DFT results

* gas-phase dissociative electron attachment e⁻ + ScCl2(OiPr) → ScCl(OiPr)⁻ + Cl: ωB97M-V//ωB97X-D3(BJ) (remark: not checked against measurements) 0 K thermochemical limit for the reaction 4.22 eV
* electron-induced dipolar dissociation of gaseous AsOCl into O⁻ and AsCl⁺: r²SCAN-D4//ωB97X-D3(BJ) (remark: not checked against measurements) 0 K thermochemical limit for the reaction 12.77 eV